Computed values

* PaScPb2S6 (R3): r2SCAN+rVV10 electron density of states mass 14 m_e, effective density of conduction states at 300 K 1.3e+21 per cm³, distance to the next conduction band 0.10 eV, hole mass 2.1 m_e, hole density of states mass 4.6 m_e, effective density of valence states at 300 K 2.5e+20 per cm³
* ErGdO2Br2 (P4mm): r2SCAN+rVV10 electron density of states mass 23 m_e, effective density of conduction states at 300 K 2.8e+21 per cm³, distance to the next conduction band of its spin 0.00 eV, hole mass 1.7 m_e, hole density of states mass 1.8 m_e, effective density of valence states at 300 K 6.2e+19 per cm³
* SnPbTe2 (P4/mmm): r2SCAN+rVV10 electron density of states mass 0.31 m_e, effective density of conduction states at 300 K 4.4e+18 per cm³, distance to the next conduction band 0.00 eV, hole mass 0.039 m_e, hole density of states mass 0.052 m_e, effective density of valence states at 300 K 3e+17 per cm³; vs experiment: Pb0.50Sn0.50Te (alloy): hole mass = 0.385 m_e (4.5e+20 carriers per cm³, 77 K, electric susceptibility mass, p-type, infrared reflectivity)
* PuNa2O4 (Pbam): DFT (r2SCAN) electron density of states mass 7.9 m_e, effective density of conduction states at 300 K 5.6e+20 per cm³, distance to the next conduction band of its spin 0.00 eV, distance to the conduction bottom of the other spin 0.73 eV, hole mass 2.8 m_e, hole density of states mass 9.9 m_e
* Fr2NpBr6 (Fm-3m): r2SCAN+rVV10 electron density of states mass 11 m_e, effective density of conduction states at 300 K 9.8e+20 per cm³, distance to the next conduction band of its spin 0.00 eV, hole mass 17 m_e, hole density of states mass 13 m_e, effective density of valence states at 300 K 1.2e+21 per cm³
* InGd2SbO7 (Imma): DFT (r2SCAN) electron density of states mass 0.37 m_e, effective density of conduction states at 300 K 5.6e+18 per cm³, distance to the next conduction band of its spin 1.05 eV, distance to the conduction bottom of the other spin 0.00 eV, hole mass 1.3 m_e, hole density of states mass 1.6 m_e
* TlBiVI6 (P312): r2SCAN+U+rVV10 electron density of states mass 3.4 m_e, effective density of conduction states at 300 K 1.6e+20 per cm³, distance to the next conduction band of its spin 0.00 eV, hole mass 10 m_e, hole density of states mass 8.7 m_e, effective density of valence states at 300 K 6.5e+20 per cm³
* PuTlKCl6 (P-31c): r2SCAN+rVV10 electron density of states mass 14 m_e, effective density of conduction states at 300 K 1.4e+21 per cm³, distance to the next conduction band of its spin 0.00 eV, distance to the conduction bottom of the other spin 1.05 eV, hole mass 12 m_e, hole density of states mass 7.1 m_e